Computed values

LAK gives PbSnSr₄S₆ (space group C2) (remark: doubtful: it includes the strain energy of another functional's geometry) an E_form of -1.84 eV/atom.
rMS-RPBEl predicts that NaRbTeBr₆(112̄0) (space group P312) (slab thickness = 3.7 Å) has a vacuum work function of 5.87 eV.